r2SCAN+rVV10 gives P42/mnm MoO2(001) on P213 RuSi(100) a shortest film–substrate distance of 1.74 Å and an interface dipole potential step ΔV of -0.44 eV.

r2SCAN+rVV10 predicts that Im-3m W(110) on Cm ScAl3N4(010) [wurtzite (11-20)] has a shortest film–substrate distance of 1.94 Å and an interface dipole potential step ΔV of 1.73 eV.

r2SCAN+rVV10 predicts that a CoSi2 (111) [Fm-3m]/SnSe2 (0001) [P-3m1] junction has a shortest film–substrate distance of 2.30 Å and an interface dipole potential step ΔV of -0.21 eV.

r2SCAN+rVV10 gives a NbSe2 (0001) [P6_3/mmc]/Ta2O5 (111) [C2/c] junction a shortest film–substrate distance of 2.92 Å and an interface dipole potential step ΔV of -0.23 eV.

r2SCAN+rVV10 predicts that Fm-3m Pt(100) on Pa-3 ZnSe2(100) has a shortest film–substrate distance of 2.41 Å and an interface dipole potential step ΔV of 0.61 eV.

r2SCAN+rVV10 predicts that P-3m1 Mg3Sb2(10-11) on Pn-3m SiC2N4(111) has a shortest film–substrate distance of 2.08 Å.

r2SCAN+rVV10 gives a TiW (100) [Fd-3m] [bcc (100)]/BaTiO3 (100) [P4mm] junction a shortest film–substrate distance of 1.91 Å and an interface dipole potential step ΔV of -0.52 eV.

r2SCAN+rVV10 gives a HfGe2 (010) [Cmcm]/CdF2 (110) [Fm-3m] junction a shortest film–substrate distance of 2.16 Å and an interface dipole potential step ΔV of 0.14 eV.

r2SCAN+rVV10 predicts that a TiH2 (101) [I4/mmm]/Sr2PdO3 (001) [Immm] junction has a shortest film–substrate distance of 1.86 Å and an interface dipole potential step ΔV of 1.97 eV.

r2SCAN+rVV10 predicts that a MoP (10-10) [P-6m2]/Rb2P3 (111) [Fmmm] junction has a shortest film–substrate distance of 2.70 Å and an interface dipole potential step ΔV of 2.91 eV.

r2SCAN+rVV10 gives an YPd3 (111) [Pm-3m]/Na2O (111) [Fm-3m] junction a shortest film–substrate distance of 2.10 Å and an interface dipole potential step ΔV of 2.35 eV.

r2SCAN+rVV10 gives a Pt (100) [Fm-3m]/Cu2ZnGeTe4 (001) [I-4] junction a shortest film–substrate distance of 2.48 Å and an interface dipole potential step ΔV of 0.61 eV.